Simulation summary

Within AM05, the (100) surface of Ag2AlF5 (space group Immm) (9.2 Å film) (remark: doubtful: it includes the strain energy of another functional's geometry) is found to have a surface energy of 0.58 J/m2.
Within hybrid DFT (HSE06), the (100) surface of Ca4Pd2N (space group I4/mmm) (4.7 Å film) (remark: doubtful: it includes the strain energy of another functional's geometry) is found to have a surface energy of 0.59 J/m2.